Calculated properties

BaPbZr2O6 (space group Amm2, #38) by DFT-PBEsol -> directional harmonic mean hole mass ⟨1/mh*⟩⁻¹ 0.819 m0, Voigt–Reuss–Hill shear modulus 71.74 GPa, E_Hill 184.1 GPa, ν_VRH 0.283, polycrystalline P-wave velocity 5.772 km/s
CSe (space group Pnma) by PBEsol+D3(BJ) -> directional harmonic mean hole mass ⟨1/mh*⟩⁻¹ 4.879 m0
Cu3AuS2 (space group R32, #155) by SG4 -> directional harmonic mean hole mass ⟨1/mh*⟩⁻¹ 1.173 m0, elastic constant C11 117.8 GPa, elastic constant C12 91.40 GPa, elastic constant C13 35.02 GPa, elastic constant C33 93.62 GPa
Cd6S4SeTe (space group Cm, #8) by DFT (r2SCAN) -> directional harmonic mean hole mass ⟨1/mh*⟩⁻¹ 0.339 m0
C2H7NS (space group Cc, #9) by rVV10 -> directional harmonic mean hole mass ⟨1/mh*⟩⁻¹ 1.310 m0
K2NiF4-type dicalcium germanate (space group I4/mmm, #139), under biaxial strain of +1.5% in the (100) plane by DFT (LDA) -> directional harmonic mean hole mass ⟨1/mh*⟩⁻¹ 1.246 m0
indium orthoniobate (InNbO4) (space group P2/c, #13), under biaxial strain of -2% in the (001) plane by DFT-PBEsol (remark: doubtful) -> directional harmonic mean hole mass ⟨1/mh*⟩⁻¹ 1.938 m0
C12H14Cl4N4O2Pt (space group P-1, #2), 1.5 GPa by GLLB-SC (remark: doubtful) -> directional harmonic mean hole mass ⟨1/mh*⟩⁻¹ 3.961 m0
CsLaS2 (space group R-3m, #166), under biaxial strain of +0.8% in the (11-20) plane by DFT (r2SCAN) (remark: doubtful) -> directional harmonic mean hole mass ⟨1/mh*⟩⁻¹ 0.852 m0
C10H8Cl2CuI2N2 (space group P-1, #2), uniaxial strain ∥ [100]: +1% by rVV10 -> directional harmonic mean hole mass ⟨1/mh*⟩⁻¹ 1.893 m0, maximum site-projected spin moment 0.529 μ_B, elastic strain energy 0.063 meV per atom, uniaxial tensile stress (negative in compression) 0.119 GPa
RuBi4Br2 (space group I4/m), +3% biaxial strain in the (110) plane, other dimensions held by rev-vdW-DF2 (remark: doubtful) -> directional harmonic mean hole mass ⟨1/mh*⟩⁻¹ 2.779 m0
C6H11NSe5 (space group P1, #1), 2 GPa by r²SCAN+D3(BJ) (remark: doubtful) -> directional harmonic mean hole mass ⟨1/mh*⟩⁻¹ 2.646 m0